First-principles data

TPSS predicts that Mg₃Hg₂S₄Te (space group Imm2) (remark: doubtful: it includes the strain energy of another functional's geometry) has a heat of formation of -0.9 eV/atom.

DFT (PBEsol) predicts that PtAg (space group Pmmn) has a heat of formation of 0.0 eV/atom.